First-principles data

When C on B's site next to C on B's site in h-BN in P63/mmc (at the measured lattice, charge +1, spin 1/2, about C2v symmetry, nucleus: B with 3 N at 1.44 to 1.47 Å, 2.5 Å from the atom with the most spin, mean of 2 alike) is calculated with HSE06 (remark: in a test radical the isotropic part was over 25% off the all-electron value), the boron-11 hyperfine tensor eigenvalue closest to zero is -0.69 MHz, the ¹¹B principal hyperfine component A<sub>2</sub> (intermediate in magnitude) is 0.96 MHz, the boron-11 HFC principal value (largest in magnitude) is 4.23 MHz and the core contribution to A<sub>iso</sub>(¹¹B) is -2.46 MHz.